| Formula | Space group | Theory | Volume [A^3/atom] |
|---|---|---|---|
| HfZr5N6 | P-62m | DFT-PBEsol | 12.8 |
| BaSrMg10Ni4 | C2/m | DFT-PBEsol | 21.6 |